YCo3Ni2 [Cmmm] | GGA-PBEsol (remark: doubtful: the cell and its end members may not have kept one structure) | ΔE_mix vs. P6/mmm YNi5 and P6/mmm YCo5: 34.84 meV atom⁻¹